Computed values

Crystal, Case, Functional, Remark, Nuclear quadrupole coupling constant CQ of ⁴⁷Ti [MHz], Integrated spin magnetization in the atom's Voronoi volume [electrons]
rutile (titanium(IV) oxide), "F-Mg pair (F_O–Mg_Ti), charge 0, spin 1/2, about C1 symmetry, nucleus: Ti with 5 O at 1.81 to 2.06 Å and 1 F at 2.09 Å, 2.06 Å from the atom with the most spin", r²SCAN on HSE06 geometries, this charge is never the stable one, 20.0, -0.024